Computed values

* monoclinic HfO$_{2}$, Ru dopant on a Hf site (Ru$_{Hf}$), total magnetic moment 2 μB for q = +2 and 3 μB for q = +1: r2SCAN meta-GGA mass-weighted lattice relaxation ΔQ between the +2 and +1 charge states 3.68 amu^½ Å, largest atomic displacement between the +2 and +1 charge states 0.37 Å